compound	space group	case	method	remark	result
yttrium scandate	R3c	-	GGA-PBE	doubtful	formation energy per atom -3.5 eV/atom
Ti$_2$BC	-	(100)-oriented slab, about 9 Å thick (on the ordered crystal's own axes)	GGA-PBE	-	vacuum work function 3.2 eV
L12 Pt$_3$Pd	-	-	GGA-PBE	-	D(E) averaged from about 0.2 eV below to about 0.2 eV above E$_F$ 1.884 states/eV per atom
Pd$_2$Hf	I4/mmm	-	PET-OMat-S (machine-learned potential)	-	formation energy per atom -0.8 eV/atom